compound	symmetry	system	theory	remark	net magnetic moment μ [μB/atom]
YMn2Al2	I4/mmm	-	DFT-r2SCAN	not the ground state	1.41
Al2Fe3Ti	P4/mmm, No. 123	-3.6% (001) biaxial strain	PBEsol+SOC	-	0.20